First-principles data

Hg<sub>4</sub>ZnSe<sub>2</sub>Te<sub>3</sub> (R3m); Stillinger-Weber (force field); average volume per atom: 30.1 A^3/atom
GaVO4 (Cmcm); MS-B86bl; harmonic mean of the directional hole effective masses: 1.889 mₑ